r2SCAN predicts that orthorhombic calcium fluoride has a directionally averaged linear thermal expansion coefficient α_L at 100 K of 10.2 ppm/K, a directionally averaged linear thermal expansion coefficient α_L at 200 K of 17.3 ppm/K, a directionally averaged linear thermal expansion coefficient α_L at 300 K of 19.8 ppm/K, a directionally averaged linear thermal expansion coefficient α_L at 400 K of 21.0 ppm/K and a directionally averaged linear thermal expansion coefficient α_L at 500 K of 21.0 ppm/K. Experimentally, CaF2 (fluorite, Fm-3m) has a linear thermal expansion coefficient of 19.5 10⁻⁶/K (273 to 373 K). r2SCAN gives tetragonal Al₈LaMn₄ in I4/mmm, no. 139 a directionally averaged linear thermal expansion coefficient α_L at 100 K of 7.7 ppm/K, a directionally averaged linear thermal expansion coefficient α_L at 200 K of 13.2 ppm/K, a directionally averaged linear thermal expansion coefficient α_L at 300 K of 14.9 ppm/K, a directionally averaged linear thermal expansion coefficient α_L at 400 K of 15.7 ppm/K, a directionally averaged linear thermal expansion coefficient α_L at 500 K of 16.1 ppm/K and a directionally averaged linear thermal expansion coefficient α_L at 700 K of 16.7 ppm/K.